r2SCAN ΔSCF run on low-density a-InGaZnO4 (ρ = 5.53 g/cm³), O atom (neighbours Ga at 1.88 Å (which has 4 O), Ga at 1.89 Å (5 O), Ga at 1.93 Å (5 O)), quenched sample no. 7, free of defects (remark: not checked against measurements; a learned potential made the glass) finished: O 1s core-level shift (CLS) from the mean O binding energy in the pristine film = 0.44 eV